Computed values

| formula | space group | functional | ΔHf [eV per atom] | experimental value |
|---|---|---|---|---|
| tetragonal TbZrSb | I4/mmm | r2SCAN+rVV10 | -0.96 | - |
| hexagonal LaRh3Ga2 | P6/mmm | PBEsol | -0.80 | - |
| ReAuP4 | C2/m | r²SCAN | -0.14 | - |
| HgI2-type zinc chloride | - | r2SCAN+D4 | -1.42 | ZnCl2 (phase not stated): formation enthalpy = -97 kcal/mol |
| tetragonal Cs2ZrSeCl4 | P4/mmm | r²SCAN | -2.15 | - |
| Nd2SbTe3 | P4mm | r2SCAN+rVV10 | -1.47 | - |
| tetragonal barium thiocyanate | P-4m2 | r²SCAN | -0.53 | - |
| tetragonal sodium triborate | I-42d | r²SCAN | -2.54 | Na2B6O10 (phase not stated): formation enthalpy = -1094.7 kcal/mol (polycrystal, 298 K, solution calorimetry) |
| HgZnCl4 | P-42c | HSE06+D3 | -1.04 | - |
| tetragonal CaZnAs4 | I41/a | r²SCAN | -0.39 | - |
| Zn4Ge3Mo3O16 | Pmn21 | r2SCANh | -1.88 | - |
| tetragonal Li2In3 | I41/amd | r²SCAN | -0.31 | - |
| orthorhombic YOBr3 | Cmc21 | r2SCAN+rVV10 | -1.92 | - |
| tetragonal SrNi2Sb2 | I4/mmm | r2SCAN+rVV10 | -0.57 | - |
| monoclinic CsPSe3 | C2/c | r2SCAN+rVV10 | -0.61 | - |
| zinc-blende indium phosphide | - | r2SCAN+rVV10 | -0.35 | formation enthalpy = -88.7 kJ/mol (298 K) |